DFT results

- PdIn6 [P4/mmm], neutral In-on-Pd antisite, 28-atom cell: DFT-r2SCAN mean radial shift ⟨Δr⟩ of the defect's first neighbours (negative if inward) 0.182 angstrom, max. displacement of host atoms 0.187 angstrom
- GaCoRhNb [I-4m2], neutral Nb antisite on the Rh site, 32-atom supercell: DFT-r2SCAN mean radial shift ⟨Δr⟩ of the defect's first neighbours (negative if inward) 0.042 angstrom, max. displacement of host atoms 0.072 angstrom